Computed values

Formula  Symmetry  Case  Method  Result  lab value
Fe₈Al₁₈Si₅  R3̄  start: r²SCAN  G₀W₀@r2SCAN  minimum direct G0W0 band gap (r2SCAN starting point) 0.53 eV; Eg,dir − Eg (G0W0 on r2SCAN) 0.16 eV  -
Ag5(PO4)Se  P4/nmm  -  HSE06  calculated electronic band gap 1.33 eV  -
SnGeO3  R-3  (0001) surface  r2SCAN  surface energy per unit area 0.03 J/m^2  -
NbO₂  P2₁/c  -  r2SCAN  heat of formation -2.79 eV atom⁻¹  NbO2 (I41/a): formation enthalpy = -790 kJ/mol